First-principles data

Formula	Space group	Theory	Remark	Energy of formation [eV/atom]
IrCo3Si4	R3	PW91	doubtful: it includes the strain energy of another functional's geometry	-0.53
InAl2NP2	I-4m2	GGA-PBE	-	-0.46